cinnabar-type mercuric oxide | r2SCAN+rVV10 shifted to the HSE06 gap | refractive index at 589 nm (across c) 2.43 | refractive index at 589 nm (along c) 2.58 [expt.: HgO (Pnma): refractive index = 2.5 (293 K); HgO (phase not stated): refractive index = 2.37 (at 589 nm, lower of two listed values)]
Ca2AlTiSi2O9F [P1] | r2SCAN shifted to the HSE06 gap | onset of direct absorption at 1 per μm 5.30 eV | theoretical onset above band gap 0.06 eV | onset of direct absorption at 10 per μm 5.59 eV | direct absorption at 589 nm 0.00 per μm | efficiency of an ideal solar cell 0.5 μm thick by direct absorption 0.0 %